Computed values

B3LYP-D4/C-PCM gives the second intermediate in the aqueous cleavage of the B-N bond of B(NH2)2-NHB(NH2)2 (a cluster model of boron nitride) by acid hydrolysis with H3O⁺ (3 further explicit waters, etchant at 1 mol/L, associative path; at this point: adduct) a boron–nitrogen separation along the bond to the leaving group of 1.526 angstrom, an interatomic distance between B and O in the new bond of 1.456 angstrom and a ∠(new bond, bond to LG) of 113 degrees.